Calculated properties

With r2SCAN+rVV10, we obtain for Mo3Rb2Sb3Se3Tc3 (space group Pm) (NSP calculation) an E_f of -0.49 eV/atom.